Computed values

crystal; space group; system; method; result
Ti3Ru10B6; P3m1; no spin; DFT (r2SCAN); "crystal density 9.30 g/cc; crystal binding energy relative to isolated atoms 6.36 eV atom⁻¹; density of states at the Fermi energy 0.555 per eV per atom"
MnScTiO5; P-1; -; r²SCAN+U; net spin moment 0.00 μB per atom
Cu4O2(SeO4)F2; C2; -; r²SCAN+U; "crystal density 4.47 g/cc; energy above the lowest-energy combination of other phases 117 meV per atom"
orthorhombic perovskite GdRuO3; -; -; hybrid DFT (HSE06); "theoretical minimum direct energy gap 1.79 eV; crystal density 8.72 g/cc; energy above the lowest-energy combination of other phases 31 meV per atom"
CaMnO2; Amm2; -; DFT (r2SCAN); "largest site-resolved magnetic moment 4.19 Bohr magnetons; μ_0M 0.00 T; energy by which FM order is favored over the best competing order -58.2 meV per magnetic atom"
CaNiIn2O5; C2/m; -; r²SCAN+U; "largest site-resolved magnetic moment 1.67 Bohr magnetons; μ_0M 0.00 T; energy by which FM order is favored over the best competing order -32 meV per magnetic atom"
CoTiN2; P3m1; double counting: fixed, bands: pbesol, kelvin: 600; PBEsol+DMFT at 600 K with a fixed double counting, paramagnetic; "DMFT spectral gap in the paramagnetic state 0.0 eV; effective mass enhancement from dynamical mean-field theory 3.48; DMFT electronic specific heat coefficient per formula unit 29.0 mJ/(mol K²); largest long-time local moment (z component, paramagnetic DMFT) 1.46 Bohr magnetons; maximum instantaneous local moment along a single axis (DMFT) 2.00 Bohr magnetons"
Ag3ScZrTe5; C2/m; -; r²SCAN+rVV10; volume 26.1 Å^3/atom